Calculated properties

[GGA-PBEsol] (101̄0) CaNi₂Si surface [#194], 10.3 Å thin film: work function Φ = 3.62 eV
[GGA-PBEsol] ScInGa₂O₆ [#164], neutral Ga vacancy defect, 30 atoms per supercell: net magnetic moment of the simulation cell (spin only) = 3 μ_B, highest spin magnetic moment among all atomic sites = 0.448 μ_B
[GGA-PBEsol] (010) TaPtAl₂ surface [#26], 17.0 Å thin film: electronic density of states near the Fermi level (within about 0.2 eV) = 0.662 states/eV per atom
[DFT-LDA] Co2B [I4/mcm], (101) surface, 4.8 Å film: electronic density of states near the Fermi level (within about 0.2 eV) = 1.325 states/eV per atom, spin polarization near the Fermi level = -69.07 %, highest spin magnetic moment among all atomic sites = 1.108 μ_B
[r²SCAN] ZnAl₆SiN₈ [#6], neutral N vacancy defect (site 6 of 6), vs. pure elements, 32 atoms/cell (remark: doubtful: it includes the strain energy of another functional's geometry): E_f = 6.53 eV
[GGA-PBE] (110) Hf₅CN₄ surface [#87], 15.3 Å thin film: electronic density of states near the Fermi level (within about 0.2 eV) = 0.326 states/eV per atom
[PET-MAD-S 1.6 (machine-learned potential)] 1T-TiTe₂, I-for-Te substitution, 1/18 substitution (remark: doubtful: it includes the strain energy of another functional's geometry): substitutional energy = -0.40 eV
[optB88-vdW] ordered Zr₀.₅Ti₀.₅N [#123]: electronic density of states near the Fermi level (within about 0.4 eV) = 0.433 states/eV per atom